hydroxylated (010) face of beta-Ga<sub>2</sub>O<sub>3</sub> bearing 5.8 terminal and 5.8 bridging OH groups per square nanometer, Ga atom (in C4H10GaO; bonded to O and C, and to 2 O of the surface) of the adsorbed product of the step O-GaEt2* + N2O → O-GaEt(OEt)* + N2 (earlier: GaEt3 binds at O-H and loses Et as C2H6), at a coverage of 0.73/nm² by HSE06 ΔSCF on r2SCAN+rVV10 geometries (remark: its lab check passed, but had no case like this; its calibration, in a metal, may not carry over; the product may have lower forms) → Ga 2p3/2 BE (vs. E<sub>vac</sub> of the adsorbate-free surface, one-point calibration to experiment) 1123.03 eV